r²SCAN run on Sc2MgC in P63/mmc finished: optical dielectric constant (real part, 633 nm) = -0.02, optical dielectric constant (imaginary part, 633 nm) = 10
r²SCAN run on TiMo3As4 in Pm finished: optical dielectric constant (real part, 633 nm) = 5.1, optical dielectric constant (imaginary part, 633 nm) = 19
r²SCAN run on Ba2Au4Ga3Al in P-4m2 finished: optical dielectric constant (real part, 633 nm) = -11, optical dielectric constant (imaginary part, 633 nm) = 23
r²SCAN run on BaPt2GaGe in P4/nmm finished: optical dielectric constant (real part, 633 nm) = -4.2, optical dielectric constant (imaginary part, 633 nm) = 11
r²SCAN run on Ni5Ir in P-62m finished: optical dielectric constant (real part, 633 nm) = -13, optical dielectric constant (imaginary part, 633 nm) = 31
r2SCAN+rVV10 run on BiIn4SnS8 in R3m finished: optical dielectric constant (real part, 633 nm) = 9.8, optical dielectric constant (imaginary part, 633 nm) = 3.8
r²SCAN run on Y3Ni2Al6 in Im-3m finished: optical dielectric constant (real part, 633 nm) = -2.0, optical dielectric constant (imaginary part, 633 nm) = 22
r²SCAN run on Cu3Rh3S8 in R-3m finished: optical dielectric constant (real part, 633 nm) = 7.9, optical dielectric constant (imaginary part, 633 nm) = 11
r²SCAN run on SrPtAl2 in Cmcm finished: optical dielectric constant (real part, 633 nm) = -5.4, optical dielectric constant (imaginary part, 633 nm) = 11
r²SCAN run on RuCu5Zn6 in Immm finished: optical dielectric constant (real part, 633 nm) = -14, optical dielectric constant (imaginary part, 633 nm) = 17
r²SCAN run on LaNiP in P63/mmc finished: optical dielectric constant (real part, 633 nm) = 9.3, optical dielectric constant (imaginary part, 633 nm) = 14
r²SCAN run on BaPt2Si2 in C2/m finished: optical dielectric constant (real part, 633 nm) = 3.7, optical dielectric constant (imaginary part, 633 nm) = 15
r²SCAN run on TiRhSi in P-62m finished: optical dielectric constant (real part, 633 nm) = 4.0, optical dielectric constant (imaginary part, 633 nm) = 24
r²SCAN run on Pd2SbO6 in P42/mnm finished: optical dielectric constant (real part, 633 nm) = 4.4, optical dielectric constant (imaginary part, 633 nm) = 3.0
r²SCAN run on Ba5LaPt4 in C2/m finished: optical dielectric constant (real part, 633 nm) = -0.63, optical dielectric constant (imaginary part, 633 nm) = 8.1
r²SCAN run on Ca2Pt3AuSi4 in P-4m2 finished: optical dielectric constant (real part, 633 nm) = -9.5, optical dielectric constant (imaginary part, 633 nm) = 11
r²SCAN run on Rh3Zn2Ga in Cmmm finished: optical dielectric constant (real part, 633 nm) = 0.76, optical dielectric constant (imaginary part, 633 nm) = 14
r²SCAN run on Zr2CuSi4 in Cmcm finished: optical dielectric constant (real part, 633 nm) = 6.8, optical dielectric constant (imaginary part, 633 nm) = 23
r²SCAN run on MgHfAu2 in P4/mmm finished: optical dielectric constant (real part, 633 nm) = -7.4, optical dielectric constant (imaginary part, 633 nm) = 11
r²SCAN run on Y3Au2Al9 in Immm finished: optical dielectric constant (real part, 633 nm) = 6.6, optical dielectric constant (imaginary part, 633 nm) = 29
r²SCAN run on SrCu2Au4 in I4/mmm finished: optical dielectric constant (real part, 633 nm) = -12, optical dielectric constant (imaginary part, 633 nm) = 13
r2SCAN+rVV10 run on Fr2TlBr4 in I4/mmm finished: optical dielectric constant (real part, 633 nm) = 3.5, optical dielectric constant (imaginary part, 633 nm) = 0.89
r²SCAN run on TiNi2Zn in P4/mmm finished: optical dielectric constant (real part, 633 nm) = 4.1, optical dielectric constant (imaginary part, 633 nm) = 18
r²SCAN run on Pd5Cu2Zn2 in Cm finished: optical dielectric constant (real part, 633 nm) = -9.3, optical dielectric constant (imaginary part, 633 nm) = 18